First-principles data

alpha-Al2O3 (space group R-3c), In substituting for Al, charge +1, spin 1/2, about C1 symmetry, nucleus: Al with 6 O at 1.82 to 2.00 Å, 1.86 Å from the atom with the most spin by DD-PBE0 on HSE06 geometries (remark: the isotropic part lacks core polarization) → isotropic hyperfine parameter a for ²⁷Al -29.9 MHz, axial hyperfine coupling constant b of ²⁷Al with A∥ = a + 2b 0.85 MHz
AlN, N-site vacancy next to C substituting for N, charge -1, spin 1/2, about Cs symmetry, nucleus: Al with 2 N at 1.90 Å and 1 C at 1.92 Å, 3.15 Å from the atom with the most spin by DFT-HSE06 (remark: the isotropic part lacks core polarization) → isotropic hyperfine parameter a for ²⁷Al 178 MHz, axial hyperfine coupling constant b of ²⁷Al with A∥ = a + 2b 12.2 MHz